Calculated properties

Calculations on rutile SnO2 ((001) in-plane biaxial strain of +1.5%) with LAK yield an electron effective mass of 0.21 m_e. When unstrained SnO2 (P42/mnm) is measured, the electron mass is 0.3 m_e (density-of-states).